crystal, space group, theory, remark, excess enthalpy over a mechanical mixture of Pmmm Au3Ag3In2 and Pmmm Au3Bi3In2 [meV atom⁻¹]
Au3Ag2BiIn2, Fmmm, DFT-r2SCAN, doubtful: it includes the strain energy of another functional's geometry, 35.16
Au6AgBi5In4, Fmmm, PET-OMat-S (machine-learned potential), doubtful: the cell and its end members may not have kept one structure, 23.54